Computed values

Task: estimate the transition-state theory on PBEsol with r²SCAN+rVV10's prefactor result for one Cu atom adsorbed on two Ag monolayers grown pseudomorphically on W(110) (remark: not checked against measurements; the added element's arrangement is assumed; the prefactor is assumed, and may be tenfold off).
Answer: Γex per path for adatom exchange with a surface atom at 25 °C 0.011 s⁻¹, Γex per path for adatom exchange with a surface atom at 100 °C 8.6 s⁻¹, Γex per path for adatom exchange with a surface atom at 250 °C 17000 s⁻¹ and Γex per path for adatom exchange with a surface atom at 400 °C 1.2e+06 s⁻¹

Task: estimate the transition-state theory on RPBE with PBEsol's prefactor result for a single adatom of Mo on the Cu(100) substrate capped with one pseudomorphic Co layer (remark: not checked against measurements; the adatom is metastable, as it's lower once it enters or rearranges the surface; the added element's arrangement is assumed; the prefactor is assumed, and may be tenfold off).
Answer: Γex per path for adatom exchange with a surface atom at 25 °C 500000 s⁻¹, Γex per path for adatom exchange with a surface atom at 100 °C 1.1e+07 s⁻¹, Γex per path for adatom exchange with a surface atom at 250 °C 3.4e+08 s⁻¹ and Γex per path for adatom exchange with a surface atom at 400 °C 2.4e+09 s⁻¹